DFT results

* [Co(C₅HF₆O₂)(H₂O)₄]⁺(aq), octahedral, quartet, ligand bound by 2 carbonyl O; ligand, in any protonation state: hexafluoroacetylacetonate: ωB97M-V/SMD//B3LYP-D4 with no outer waters WBI(Co–O), ligand carbonyl 0.18, smallest Co–O(water) Wiberg bond index (WBI) 0.15, highest WBI among the Co–H2O bonds 0.16